DFT results

formula & symmetry & case & functional & remark & result \\
\hline
TiN(100) surface with one N atom 4.3 Å below it replaced by Ti & - & off-site relaxation of Ti & RPBE on rescaled rev-vdW-DF2 geometries & the same calculation in rev-vdW-DF2 missed its lab check on pure metals; run without spin, though it may be magnetic & defect formation energy of substitutional Ti at N site, referenced to elemental solid Ti and gaseous NH$_3$ minus 3/2 H$_2$ 8.02 eV \\
alpha-quartz SiO2 & P3221 & Ge on Si's site next to Mg on Si's site, in its lowest form at each charge & DFT-HSE06 & not checked against measurements & relaxation volume in charge state -2 with the Fermi level at the valence band maximum 17.3 Å^3; relaxation volume ΔV$_{rel}$ of the -2 charge state, Fermi energy at the conduction band edge -16.4 Å^3; ∂E^f/∂ε$_{biax}$, (001) plane, tensile ε > 0, q = -2, E$_F$ = VBM -82 meV/%; lowest slope of formation energy vs. tensile strain among defect orientations, uniaxial stress along [100], charge -2, Fermi level at the valence band maximum -57 meV/%; max ∂E$_{form}$/∂ε for [100] uniaxial stress, tension positive, maximum taken over orientations, charge state q = -2, ε$_F$ = VBM -8 meV/% \\